Ba2Mn4Pb3Ge (space group Amm2); MACE-MPA-0 (machine-learned potential) (remark: not the ground state); Debye temperature from elastic wave velocities 183.1 K